HfCl4 adsorbed on a full inhibitor layer of dichlorodimethylsilane (bound by SiMe2Cl2 + H* → SiC2H6Cl* + HCl; 3.3 per nm²) on amorphous HfO2 with 6.7 OH per nm² (1.19 nm² cell, gas at 10 Pa) was studied in transition-state theory on optB88-vdW//r2SCAN+rVV10 (remark: not checked against measurements; one patch of a glass that a learned potential made; with estimated vibrations), where its log10 of the equilibrium fractional coverage by the intact molecule, ignoring reactions (250 °C) equals -6.3.